reaction Rh(hfac)(CO)2* → Rh(CF3C(O)CC(CF3)O)(CO)2* + H* on Rh(111) precovered with 15.9 Zn per nm², 1.57 nm² cell, hfac: hexafluoroacetylacetonate
functional: rev-vdW-DF2
remark: the barrier may be too high, as the path starts above the reactants' lowest state
C-H separation at the saddle point for the dissociating bond: 1.99 Å
magnitude of the imaginary vibrational wavenumber at the saddle point, slab kept rigid: 685 cm-1
transition-state net Bader charge of the adsorbate: -1.76 e
ZPE correction to the forward barrier: -0.29 eV

reaction chd* → cyclo[CH2CHCHCHCHCH]* + H* on Ru(0001) precovered with 1.3 dmbd per nm², 1.59 nm² cell, chd: 1,3-cyclohexadiene, dmbd: 2,3-dimethylbutadiene
functional: rev-vdW-DF2
C-H separation at the saddle point for the dissociating bond: 1.36 Å
magnitude of the imaginary vibrational wavenumber at the saddle point, slab kept rigid: 434 cm-1
transition-state net Bader charge of the adsorbate: -0.43 e
ZPE correction to the forward barrier: -0.11 eV